First-principles data

MACE-MPA-0 (machine-learned potential) gives Sr2Y2O2S3 (C2/m) a shear modulus (VRH average) of 26.41 GPa, an aggregate Young's modulus Y (VRH) of 65.98 GPa, a Poisson's ratio (Hill) of 0.249, a speed of sound (longitudinal, polycrystalline) of 4.483 km/s, a polycrystalline transverse sound velocity of 2.591 km/s and a θ$_{D}$ from elastic constants of 303.0 K.

Stillinger-Weber (force field) gives Zn$_{2}$HgCdTe$_{4}$ (Pm) a shear modulus (VRH average) of 18.81 GPa, an aggregate Young's modulus Y (VRH) of 49.88 GPa, a Poisson's ratio (Hill) of 0.326, a speed of sound (longitudinal, polycrystalline) of 3.378 km/s, a polycrystalline transverse sound velocity of 1.715 km/s and a θ$_{D}$ from elastic constants of 182.2 K.

MACE-MPA-0 (machine-learned potential) gives Cu$_{7}$Ag (Fm-3m) a shear modulus (VRH average) of 44.97 GPa, an aggregate Young's modulus Y (VRH) of 120.4 GPa, a second-order elastic constant C$_{11}$ of 154.0 GPa, a second-order elastic constant C$_{12}$ of 109.6 GPa, a second-order elastic constant C$_{44}$ of 71.86 GPa and a Poisson's ratio (Hill) of 0.339.

PET-MAD-S 1.6 (machine-learned potential) predicts that HgZnMg$_{2}$Te$_{4}$ (Amm2) has a shear modulus (VRH average) of 15.39 GPa, an aggregate Young's modulus Y (VRH) of 40.76 GPa, a maximum phonon frequency at Γ (simulation cell) of 281.0 cm^-1, an energy difference ΔE with respect to the Pm ordered configuration of -0.396 meV/atom, a Poisson's ratio (Hill) of 0.324 and a speed of sound (longitudinal, polycrystalline) of 3.366 km/s.

PET-OMat-S (machine-learned potential) gives InAu$_{8}$ (I4/mmm) a shear modulus (VRH average) of 11.58 GPa, an aggregate Young's modulus Y (VRH) of 33.68 GPa, a second-order elastic constant C$_{11}$ of 146.3 GPa, a second-order elastic constant C$_{12}$ of 107.7 GPa, a second-order elastic constant C$_{13}$ of 118.6 GPa and a second-order elastic constant C$_{33}$ of 131.2 GPa.

PET-OMat-S (machine-learned potential) predicts that Ag2HgGeSeTe3 (Aem2) (Cm order with 42% unlike pairs) has a shear modulus (VRH average) of 12.93 GPa, an aggregate Young's modulus Y (VRH) of 34.90 GPa, a maximum phonon frequency at Γ (simulation cell) of 226.2 cm^-1, a relative energy taking the Cm atomic ordering with 50% unlike-species pairs as zero of 0.585 meV/atom, a Poisson's ratio (Hill) of 0.349 and a speed of sound (longitudinal, polycrystalline) of 3.001 km/s.

SevenNet-0 (machine-learned potential) predicts that Fe7Pt (P4/mmm) has a shear modulus (VRH average) of 38.50 GPa, an aggregate Young's modulus Y (VRH) of 108.8 GPa, a second-order elastic constant C$_{11}$ of 287.9 GPa, a second-order elastic constant C$_{12}$ of 142.7 GPa, a second-order elastic constant C$_{13}$ of 200.1 GPa and a second-order elastic constant C$_{33}$ of 229.5 GPa.

PBEsol gives L12 SnPd$_{3}$ a shear modulus (VRH average) of 67.12 GPa, an aggregate Young's modulus Y (VRH) of 179.0 GPa, a second-order elastic constant C$_{11}$ of 245.5 GPa, a second-order elastic constant C$_{12}$ of 145.6 GPa, a second-order elastic constant C$_{44}$ of 81.78 GPa and a Poisson's ratio (Hill) of 0.333.